Calculated properties

| Crystal | System | Functional | Remark | Binding energy (positive if bound) relative to a free F atom (Fermi level at the VBM of amorphous InGaZnO4) [eV] | Binding energy (positive if bound) relative to a free F atom (Fermi level at mid-gap of amorphous InGaZnO4) [eV] |
|---|---|---|---|---|---|
| oxygen vacancy with incorporated fluorine near the interface of amorphous SiO2 on amorphous InGaZnO4, model 2 | 1.7 Å into the amorphous SiO2 from interface 1 | r2SCAN | one site in one model; includes a wider rearrangement of the stack; a nearby site is lower; a lower state of another sort isn't counted; not checked against measurements | 4.97 | 5.73 |